Calculated properties

luzonite-type In₀.₂₅Ga₀.₇₅P, gallium interstitial (Gaᵢ) by r2SCAN with HSE06 band edges (remark: further charges may be stable) -> no. of unpaired electrons for defect charge +3 0.00, no. of unpaired electrons for defect charge +2 1, no. of unpaired electrons for defect charge +1 0.00
rocksalt yttrium nitride [Fm-3m], substitutional carbon impurity at the nitrogen site (C_N) by r2SCAN with HSE06 band edges -> no. of unpaired electrons for defect charge 0 1, no. of unpaired electrons for defect charge -1 0.00
trigonal BaMg₂Sb₂ [P-3m1], missing antimony atom (v_Sb) by r2SCAN+rVV10 with HSE06 band edges (remark: further charges may be stable) -> no. of unpaired electrons for defect charge +2 1, no. of unpaired electrons for defect charge +1 0.00
delta-gallium selenide [P6₃mc], substitutional fluorine impurity at the selenium site (F_Se), site 2a at 0 0 0.36 by r2SCAN+rVV10 with HSE06 band edges -> no. of unpaired electrons for defect charge +1 0.00, no. of unpaired electrons for defect charge 0 1, no. of unpaired electrons for defect charge -1 0.00